Within PBEsol, WNi3Ru intermetallic in Cm, monoclinic is found to have an enthalpy of formation of -0.02 eV atom⁻¹. Within PBEsol, Sn5GeSi6N16 in P1, triclinic (remark: doubtful: two programs disagree under PBEsol) is found to have an enthalpy of formation of -0.47 eV atom⁻¹.